Calculated properties

At the r2SCAN+rVV10 level, an N atom (bonded to 2 C and Zr, and to Si of the surface; one of 2 alike) of intact adsorbed Zr(NEtMe)4 on clean (010) face of orthorhombic NiSi (Pnma, shortest axis b) (coverage 0.44 per nm²) (remark: the thin slab distorts; the surface is metastable, as it has a lower form; partly dissociated, with a bond stretched by over 18%) shows a minimum N–C bond length of 1.47 Å, a longest N–C bond of 1.49 Å, a r(N-Zr) of 2.45 Å, an adsorbate–surface N–Si bond length of 1.84 Å and a Δz above the uppermost heavy atom of the adsorbate-free surface of 2.0 Å. According to r2SCAN+rVV10, an N atom (bonded to 2 C, and to Ga of the surface) of intact adsorbed pyridine on bare β-Ga2O3(010) (coverage 0.73 per nm²) (remark: the surface is metastable, as it has a lower form) has a minimum N–C bond length of 1.33 Å, a longest N–C bond of 1.35 Å, an adsorbate–surface N–Ga bond length of 2.02 Å and a Δz above the uppermost heavy atom of the adsorbate-free surface of 1.5 Å. According to r2SCAN+rVV10, an N atom (in C8H25N4Zr; bonded to 2 C and Zr; one of 3 alike) of reacted Zr(NMe2)4 (turned into C8H25N4Zr (with H from the slab, on O)) on Si0.5Ge0.5(100) passivated with OH on the Si end and H on the Ge end of every dimer, switching sides from one dimer to the next in the row (coverage 0.82 per nm²) (remark: one random arrangement of the alloy; other products may be lower) has a minimum N–C bond length of 1.44 Å, a longest N–C bond of 1.45 Å, a r(N-Zr) of 2.06 Å and a Δz above the uppermost heavy atom of the adsorbate-free surface of 3.2 Å.